DFT results

an extra Mo atom in organosilicate glass (SiCOH) with CH2 as a quarter of its bridges (charge +1, mean over cells' lowest sites) was studied in r²SCAN (remark: this method missed its lab check; the glass is a bond-switching model), where its distance from Mo to its nearest atom equals 1.85 Å.